r²SCAN gives the lithium iridium oxide Li5IrO5 (C2/m, no. 12) a total magnetic moment per atom of 0.00 μB per atom.

r²SCAN+rVV10 gives Ba6Ga2I3Br (C2/m) a total magnetic moment per atom of 0.01 μB per atom.

r²SCAN predicts that Ba2AmSbO6 (R-3) has a total magnetic moment per atom of 0.60 μB per atom.

r²SCAN gives ScCoRhIn (F-43m) a total magnetic moment per atom of 0.00 μB per atom.

r²SCAN predicts that La4Re6O19 (I23) has a total magnetic moment per atom of 0.00 μB per atom.

r²SCAN gives the hafnium titanium indium nitride Hf2TiInN (P4/mmm, no. 123) a total magnetic moment per atom of 0.00 μB per atom.

r²SCAN+U predicts that the cesium cerium palladium chloride CsCePdCl6 (C2, no. 5) has a total magnetic moment per atom of 0.00 μB per atom.

r²SCAN+rVV10 gives the potassium cerium hafnium sulfide K2CeHfS4 (P2/m, no. 10) a total magnetic moment per atom of 0.00 μB per atom.

r²SCAN predicts that TiMnRh4Zn2 (P4/mmm) has a total magnetic moment per atom of 0.00 μB per atom.

r²SCAN+U gives the cesium potassium plutonium bromide CsK2PuBr6 (P21/c, no. 14) a total magnetic moment per atom of 0.50 μB per atom.

r²SCAN gives the hafnium cobalt arsenide Hf5CoAs3 (Pnma, no. 62) a total magnetic moment per atom of 0.00 μB per atom.

r²SCAN+U gives Ti4V(PO4)6 (R-3, no. 148) a total magnetic moment per atom of 0.09 μB per atom.